Calculated properties

r2SCAN predicts that interstitial vanadium diffusion in 3C-SiC [F-43m] (doubly positive, unpaired electrons: 3) (remark: If the spin changes on the way, to 1 unpaired electrons, the barrier in r2SCAN could be as low as 2.49 eV; If the spin changes on the way, to 1 unpaired electrons, the barrier in HSE06 could be as low as 2.58 eV) has a migration barrier (in all three dimensions) of 2.89 eV.
r2SCAN predicts that S migration by the interstitial mechanism in BN (hexagonal, charge 0) (remark: this method missed its lab check) has a migration barrier (within the (0 0 1) plane) of 0.11 eV.
r2SCAN predicts that diffusion of the La_Al-V_Al complex in wurtzite AlN (triply negative) (remark: this method missed its lab check) has a migration barrier (within the (0 0 1) plane) of 3.27 eV.
RPA+ on r²SCAN's orbitals predicts that interstitial Au diffusion in monoclinic HfO2 (triply positive) (remark: this method missed its lab check) has a migration barrier (in all three dimensions) of 4.02 eV.
CCSD(T) embedded in RPA+ predicts that interstitial F diffusion in corundum Al2O3 (singly positive) (remark: At the highest saddle the closed shell isn't the lowest electronic state; The program warned of gap_may_close; A doubles amplitude reaches 0.22, so one determinant may be a poor start; this method missed its lab check) has a migration barrier (within the (0 0 1) plane) of 2.37 eV.
HSE06 gives Zn migration by the interstitial mechanism in GaP (zinc-blende, charge 0) a migration barrier (in all three dimensions) of 1.17 eV.